Calculated properties

Task: estimate the r2SCAN result for an In atom (bonded to 5 O; 2.80 Å from the defect) at an O vacancy holding two H (charge +2; as one H on metal and a hydroxyl; the missing O was bonded to 1 In and 2 Ga; nearest metals Ga at 1.9 Å, Ga at 2.1 Å, In at 2.3 Å, Zn at 2.9 Å and Zn at 3.1 Å) in amorphous InGaZnO₄ (remark: not checked against measurements; a learned potential made the glass; includes a lasting rearrangement of the glass; without the cell's charged background, about 0.2 eV higher per unit of positive charge; with the core hole its sign may differ).
Answer: initial-state In 1s binding energy relative to the average for indium in the defect-free film 0.26 eV and ΔE_B(In 1s, initial state) with respect to the same site in the defect-free cell 0.00 eV